Calculated properties

clean anatase TiO2 (001) slab, etch step *TiF3 + HF(g) → *TiF3-F + H (on 1 OH) (HF splitting its H-F bond; once the site has reacted with 3 HF), 1.28 nm² surface cell
functional: ωB97M-V//r²SCAN+rVV10
remark: not checked against measurements; the surface is metastable, as it has a lower form
intrinsic activation energy (relative to the adsorbed reactant): 0.23 eV
transition-state energy relative to the separated reactants: -0.42 eV
backward reaction barrier: 0.27 eV

gaseous NHEt, name: ethylaminyl radical
functional: binary-encounter-Bethe (BEB) theory on G0W0 levels//ωB97X-D3(BJ)
remark: not checked against measurements
incident electron energy at maximum ionization cross section: 76 eV

amorphous In-Ga oxide (In:Ga = 1:5), O atom (neighbours Ga at 1.84 Å (which has 4 O), In at 2.13 Å (5 O), In at 2.18 Å (6 O); 2.51 Å from the defect) at an O vacancy (charge 0; the missing O was bonded to 1 In and 2 Ga; nearest metals Ga at 1.5 Å, Ga at 1.7 Å, In at 2.2 Å, Ga at 3.5 Å and Ga at 3.6 Å)
functional: LAK with a full core hole on r²SCAN geometries
remark: such values missed their lab check; a learned potential made the glass
change in oxygen K-edge X-ray absorption onset energy from that of the same atom without the defect: -0.42 eV
O K-edge absorption centroid shift relative to the same atom without the defect: -0.17 eV

amorphous indium gallium zinc oxide with an atomic ratio of In:Ga:Zn = 3:1:2, O atom (bonded to 3 In; 3.45 Å from the defect) at interstitial H (charge -1; as a hydroxyl; nearest metals Ga at 2.3 Å, Zn at 2.6 Å, In at 2.7 Å, Ga at 2.8 Å and In at 2.8 Å)
functional: HSE06 on r²SCAN geometries
remark: such values missed their lab check; a learned potential made the glass; it may ionize in a larger cell; metals trap two of the electrons, and in HSE06 such forms are almost never as stable as charge +1
C_Q(¹⁷O): 3.95 MHz